Simulation summary

AgCuSi (P-6m2) by HSE06 → lowest optical phonon frequency at Γ (imaginary shown as negative) 61.25 cm⁻¹